Calculated properties

intermetallic CaCu (Pm$\bar{3}$m)
functional: AM05
DOS near E$_F$ (about ±0.2 eV): 0.749 states/eV per atom
average Fermi velocity: 6.033 10⁵ m/s
direction-averaged ω$_p$: 6.380 eV
ρ$_{0λ}$ averaged over transport directions: 8.722 10⁻¹⁶ Ω m²

intermetallic TaRu$_3$ (P6$_3$/mmc)
functional: PBEsol
DOS near E$_F$ (about ±0.2 eV): 1.222 states/eV per atom

intermetallic NbCo$_3$Al$_2$ (P4/mmm), under 10 GPa pressure
functional: HSEsol
DOS near E$_F$ (about ±0.2 eV): 0.294 states/eV per atom

intermetallic ScAu$_5$ (P4/mmm), at the lattice parameters of YAu$_5$
functional: r2SCAN
DOS near E$_F$ (about ±0.2 eV): 0.368 states/eV per atom
direction-averaged ω$_p$: 5.347 eV
intraband plasma energy for polarisation parallel to the basal plane: 5.412 eV
unscreened plasma frequency along c: 5.213 eV
ρ$_{0λ}$ averaged over transport directions: 13.30 10⁻¹⁶ Ω m²
in-plane ρ$_0$ × λ (⊥ c): 13.58 10⁻¹⁶ Ω m²